Calculated properties

padmaite (PdBiSe), (001)-oriented surface, 6.4 Å thick film / DFT-r2SCAN / average nearest-neighbor distance ⟨d_NN⟩: 2.580 Å / z_max − z_min of the slab's atomic positions: 5.442 Å / minimum nearest-neighbour distance: 2.450 Å
Nb₂Ru, film with its surfaces parallel to the (001) planes, approx. thickness 10 Å, V instead of the outermost Nb / DFT-PBEsol / average nearest-neighbor distance ⟨d_NN⟩: 2.623 Å / separation of the outermost nuclei along the surface normal: 7.327 Å / nearest-neighbor distance between a substituted site and the rest of the film: 2.556 Å